Simulation summary

## V3In (Pm-3n)
HSE12s results
magnetic moment per atom: 1.5 Bohr magnetons per atom

## NiAu (P4/nmm)
HSE06 results
remark: doubtful: the cell isn't fully relaxed
V/N: 15 Å³ per atom